DFT results

crystal  system  theory  remark  result
N-for-O substitution with extra F near the interface of a-SiO2 capping a-InGaZnO4 (model 2)  within non-crystalline InGaZnO4, 1.5 Å from interface no. 1  r²SCAN  one site in one model; includes a wider rearrangement of the stack; not checked against measurements  energy of reaction for passivation, atoms referenced to F2 molecules, Fermi energy at midgap of a-InGaZnO4 (negative = exothermic) -2.80 eV; defect passivation energy using HF precursor, 1/2 H2 released, mid-gap Fermi level of amorphous InGaZnO4 (negative = energy released) 0.02 eV
Si dangling bond (backed by three Si) with added F near the interface of nitrided SiO2 on Si(001)  in the silicon, 1.4 Å away from interface 1  r²SCAN  one site in one model; the site was built around H, so may be tight; a lower structure may be missing; not checked against measurements  energy of the passivation reaction with respect to free F2 molecules, for a Fermi level at the center of the Si bandgap (negative values exothermic) -4.87 eV; energy change on passivation by HF, giving off 1/2 H2, with the Fermi level at the centre of the silicon band gap (negative if energy is released) -2.05 eV
V_O with 2 added F near the a-Al2O3/a-InGaZnO4 interface  within non-crystalline Al2O3, 2.0 Å from interface no. 1  HISS  one site in one model; a lower structure may be missing; not checked against measurements  energy of reaction for passivation, atoms referenced to F2 molecules, Fermi energy at midgap of a-InGaZnO4 (negative = exothermic) -5.82 eV; passivation reaction energy ΔE (reactants 2 HF, product H2, negative if exothermic), E_F at amorphous InGaZnO4 midgap 0.26 eV
near-interface Si dangling bond (three Si–C back bonds) in SiO2/4H-SiC(1-100) after F addition  depth 0.4 Å in 4H-SiC, interface 2  HISS  one site in one model; the site was built around H, so may be tight; a lower structure may be missing; not checked against measurements  reaction energy ΔE for passivation with F2 molecules as the atom reservoir (ΔE < 0 if exothermic, E_F at midgap in 4H-SiC) -4.78 eV; passivation reaction energy (negative if exothermic) from HF, releasing 1/2 H2 (Fermi level at mid-gap of 4H-SiC) -1.74 eV
F-decorated O vacancy near the interface of amorphous Al2O3 on amorphous InGaZn4O7  within non-crystalline InGaZn4O7, 0.2 Å from interface no. 2  HISS  one site in one model; a lower structure may be missing; includes a wider rearrangement of the stack; not checked against measurements  energy of reaction for passivation, atoms referenced to F2 molecules, Fermi energy at midgap of a-InGaZn4O7 (negative = exothermic) -4.46 eV; defect passivation energy using HF precursor, 1/2 H2 released, mid-gap Fermi level of amorphous InGaZn4O7 (negative = energy released) -1.41 eV
F-decorated O vacancy near the interface of amorphous Al2O3 on amorphous In3GaZn2O8  within non-crystalline In3GaZn2O8, 2.6 Å from interface no. 1  HISS  one site in one model; the defect moves or rebonds away from this site; a lower structure may be missing; not checked against measurements  energy of reaction for passivation, atoms referenced to F2 molecules, Fermi energy at midgap of a-In3GaZn2O8 (negative = exothermic) -3.51 eV; defect passivation energy using HF precursor, 1/2 H2 released, mid-gap Fermi level of amorphous In3GaZn2O8 (negative = energy released) -0.47 eV